First-principles data

Within PBEsol, interstitial gold in beta-trisilicon tetranitride (charge state +1) is found to have an interatomic separation r(Au-N) for the 3 N atoms closest to Au of 2.36 Å and an Au–N stretching force constant for the 3 nearest N neighbors of 1.9 eV/Å².